Simulation summary

DFT (r2SCAN) run on Ga2MoWO8F2 (P-4m2, No. 115), -0.8% uniaxial deformation along [100] finished: softest optical mode frequency at q = 0 (negative if unstable) = -86.03 cm-1
GFN1-xTB (tight binding) run on SiSn (P6_3mc, No. 186), biaxial ε_∥ = -0.5%, (0001) plane finished: softest optical mode frequency at q = 0 (negative if unstable) = 26.13 cm-1
hybrid DFT (HSE06) run on Mn2CoGe (F-43m, No. 216), biaxial ε_∥ = -3%, (001) plane (remark: doubtful: the run may have ended in a false, metastable or unconverged electronic or spin state) finished: softest optical mode frequency at q = 0 (negative if unstable) = 146.5 cm-1
PET-MAD-S 1.6 (machine-learned potential) run on Ti3WZn2 (P4/mmm, No. 123) finished: softest optical mode frequency at q = 0 (negative if unstable) = 105.0 cm-1
DFT (r2SCAN) run on PoO2 (Fm-3m, No. 225), biaxial ε_∥ = +2%, (001) plane finished: softest optical mode frequency at q = 0 (negative if unstable) = -77.09 cm-1
SevenNet-l3i5 (machine-learned potential) run on Ca3SeC3 (P-6m2), -2.25% uniaxial strain along [0001], other dimensions held finished: softest optical mode frequency at q = 0 (negative if unstable) = 82.13 cm-1
DFT (r2SCAN) run on D022 TaAl3, biaxial ε_∥ = +2%, (001) plane finished: softest optical mode frequency at q = 0 (negative if unstable) = 160.3 cm-1
MACE-MPA-0 (machine-learned potential) run on MgSn3O4 (Cmcm, No. 63) finished: softest optical mode frequency at q = 0 (negative if unstable) = -158.6 cm-1
EAM (force field) run on TaCu (P-6m2) finished: softest optical mode frequency at q = 0 (negative if unstable) = 74.52 cm-1
DFT (PBEsol) run on ZrCu2Ga (Fm-3m, No. 225), ε = -2.25% along [111], all other strain components zero finished: softest optical mode frequency at q = 0 (negative if unstable) = 143.8 cm-1
PET-MAD-S 1.6 (machine-learned potential) run on Mg2AsCl (P4/mmm) finished: softest optical mode frequency at q = 0 (negative if unstable) = -40.11 cm-1
EAM (force field) run on Pd2PtCu (P4/mmm, No. 123), in the unit cell of Pd2PtAu finished: softest optical mode frequency at q = 0 (negative if unstable) = 68.90 cm-1